Computed values

Q: What does DFT-PBEsol give for RbLaOSe in Pmm2, No. 25?
A: The unit-cell parameter a is 4.048 Å, the b is 5.497 Å, the unit-cell parameter c is 5.603 Å, the theoretical density is 4.253 g/cm3 and the avg. NN distance rNN is 2.583 Å.

Task: estimate the DFT-PBEsol result for ScAl3O6 in P-3m1.
Answer: minimum optical phonon frequency ω_min at the Γ point (imaginary modes negative) 139.7 cm⁻¹, mean electronic dielectric constant ε∞ 3.704, direction-averaged n(0) 1.925 and optical birefringence (extraordinary minus ordinary) -0.075

Q: What does DFT-PBE give for YPdZnAl in F-43m, No. 216 (in the ScPdZnAl lattice)?
A: The minimum optical phonon frequency ω_min at the Γ point (imaginary modes negative) is 124.7 cm⁻¹.

Task: estimate the MACE-MPA-0 (machine-learned potential) result for BaPbHf2O6 in Amm2, No. 38 (remark: without LO-TO splitting).
Answer: top zone-centre optical mode 715 cm⁻¹

Q: What does HSE06@PBE give for LuAl3O6 in R3 (on the lattice of GaAl3O6)?
A: The theoretical band gap is 7.8 eV.

Task: estimate the DFT-PBEsol result for ScGe2NbO8 in I-4 (remark: doubtful).
Answer: harmonic average of the effective mass of holes over crystal directions 2.577 m_0

Q: What does HSE06@PBE give for SiCO4 in Cmmm, No. 65?
A: The theoretical band gap is 4.0 eV.

Task: estimate the DFT-r2SCAN result for half-Heusler MgCuSb in F-43m (+1.5% biaxial strain in the (001) plane).
Answer: theoretical band gap 0.0 eV

Task: estimate the PBE+U result for GdSBr in P21/c, No. 14.
Answer: formation energy from the elements -2.3 eV atom⁻¹

Task: estimate the DFT-PBEsol result for Nb2CSi in Pmmn, No. 59 (external pressure of 12 GPa).
Answer: theoretical band gap 0.0 eV

Task: estimate the DFT-PBE result for KSrCO3F in P-6m2, No. 187 (under uniaxial strain of +0.75% in the [0001] direction).
Answer: strain energy 0.249 meV/atom and stress along the uniaxial loading direction (positive for tension) 0.621 GPa

Q: What does SevenNet-0 (machine-learned potential) give for LiAgCl2 in Pmn21, No. 31?
A: The formation energy from the elements is -1.2 eV atom⁻¹.